The (11-20) surface of GaScN2 [R3m] (9.9 Å film) was studied in DFT (LDA), where its electron affinity (EA) equals 2.6 eV.